DFT results

silicon carbodiimide nitride [Aea2, orthorhombic], platinum-on-silicon substitution | DFT-r2SCAN | nearest-neighbour distance dNN of Pt (neighbour: N), charge -4: 1.98 angstrom | magnitude of the Pt displacement from its lattice site for defect charge -4: 0.96 angstrom